First-principles data

With LDA, we obtain for trigonal Ni₂TiSi₆ in #164 (-1% biaxial strain in the (0001) plane) an electronic density of states near the Fermi level (within about 0.2 eV) of 0.397 states/eV per atom. Calculations on orthorhombic Co₂Ru₂NbTi in #44 with HSE06 yield a computed band gap of 0.00 eV. Calculations on tetragonal GaYO₃ in #99 with rev-vdW-DF2 yield a CBM effective mass of 0.32 m₀. With PBEsol, we obtain for rhombohedral Ni₃Fe₂Mn₂ in #160 (at 15 GPa) an electronic density of states near the Fermi level (within about 0.2 eV) of 1.491 states/eV per atom, an electron spin polarization in an energy window around EF of -9.01 % and a largest atomic spin magnetic moment of 1.423 μB. With MACE-MPA-0 (machine-learned potential), we obtain for ScAl2Ga2N5 in C2 a ΔHf of -1.07 eV atom⁻¹. With optPBE-vdW, we obtain for rhombohedral AlLuH₆ in #166 (at 4 GPa) (remark: doubtful) a direction-averaged hole mass mh (harmonic mean) of 0.460 m₀. With r2SCAN, we obtain for tetragonal SnSc₂MgO in #123 a ΔHf of -1.17 eV atom⁻¹. Calculations on trigonal Au₂CdBaAs₂ in #164 with HSE06 yield a computed band gap of 0.00 eV.